Simulation summary

Calculations on Mg2Mn2S3Te in R3m with revM11 yield a calculated band gap of 6.97 eV.
With HSE06 hybrid DFT, we obtain for orthorhombic NiMnFe2Ge8 in Immm a calculated band gap of 0.00 eV.
Calculations on tetragonal HgPb2STe2 in I4/mmm with revTPSS yield a calculated band gap of 0.00 eV.
With PBEsol+DMFT, we obtain for tetragonal Co4Y2Si3P in P4mm (+2% strain applied along the [110] axis) a calculated band gap of 0.00 eV.
Calculations on SOI2 in P21/c (at 1 GPa) with CAM-B3LYP yield a calculated band gap of 4.65 eV.
Calculations on eitelite MgNa2C2O6 with rSCAN yield a calculated band gap of 5.20 eV.
Calculations on orthorhombic CoMo in Pmma with r2SCAN+SOC yield a calculated band gap of 0.00 eV.
Calculations on rhombohedral Ga4In3P3Sb4 in R3m with HSE06 hybrid DFT yield a calculated band gap of 0.00 eV.
Calculations on tetragonal Cu2SrO2 in I4_1/amd with GW (G0W0 from r2SCAN) yield a calculated band gap of 2.70 eV. In the lab, Cu2SrO2 (I41/amd) shows an optical gap of 3.3 eV (tetragonal, direct, approximate).
Calculations on trigonal MgS in P3m1 with HSE06 hybrid DFT yield a calculated band gap of 4.53 eV.
With DFT (PBEsol), we obtain for trigonal NiCo2ZrSi5 in P3m1 a calculated band gap of 0.00 eV.
With r2SCAN meta-GGA, we obtain for wurtzite BP in P63mc (+4.5% shear strain between [1-100] and [11-20]) a calculated band gap of 0.70 eV. In experiments on unstrained BP (zincblende, F-43m), the band gap is 2.1 eV (300 K).